Simulation summary

We ran DFT-PBEsol on SrAg2SiS3Se (P1) and found that its formation enthalpy is -0.84 eV per atom.

We ran SCAN on SnLa₃C₂ (I4/mmm) (remark: doubtful: it includes the strain energy of another functional's geometry) and found that its formation enthalpy is -0.25 eV per atom.

When Ga₂Ge₃S₃Te₃ (R3m) is calculated with r2SCAN+rVV10, the formation enthalpy is -0.23 eV per atom.

When Co₂NbMoSi₄ (P4̄m2) is calculated with DFT-r2SCAN, the formation enthalpy is -0.17 eV per atom.

When HfGe₃ (Cmcm) is calculated with DFT-PBEsol, the formation enthalpy is -0.36 eV per atom.

When ordered Zn₀.₇₅Hg₀.₂₅Se (Fmm2) (ordered Aem2 structure) is calculated with DFT-HSE06, the formation enthalpy is -0.72 eV per atom.

We ran PET-OMAD-S (machine-learned potential) on Rh₄TiMg₃ (P4/mmm) and found that its formation enthalpy is -0.62 eV per atom.

We ran DFT-HSE06 on SnInCd₂ (P2₁/m) and found that its formation enthalpy is 0.07 eV per atom.

When NbHf₂Ge₂ (P4/mbm) is calculated with DFT-PBEsol, the formation enthalpy is -0.75 eV per atom.

We ran MACE-MPA-0 (machine-learned potential) on Ga₃Rh₂Ru (P4/mmm) and found that its formation enthalpy is -0.60 eV per atom.

We ran DFT-r2SCAN on ZnLi₂GeSe₄ (Pmn2₁) and found that its formation enthalpy is -0.91 eV per atom.

When GaInS₃ (R3m) is calculated with r2SCAN+D3(BJ), the formation enthalpy is -0.73 eV per atom.